aluminium arsenide (AlAs) (F-43m) (in biaxial tension in (100), equal strains in the plane, free along its normal) was studied in RPBE (remark: not checked against measurements), where its theoretical strength σ<sub>th</sub> under biaxial loading (first maximum of true stress vs. strain) equals 11.8 GPa and its biaxial engineering strain ε<sub>peak</sub> corresponding to the peak stress equals 20 %.

tantalum trialuminide (TaAl<sub>3</sub>) (I4/mmm) (D022 structure, in biaxial tension in (001), equal strains in the plane, free along its normal) was studied in r2SCAN meta-GGA (remark: not checked against measurements), where its theoretical strength σ<sub>th</sub> under biaxial loading (first maximum of true stress vs. strain) equals 23.3 GPa, its biaxial engineering strain ε<sub>peak</sub> corresponding to the peak stress equals 14 % and its ideal strength normalized by the biaxial modulus equals 0.066.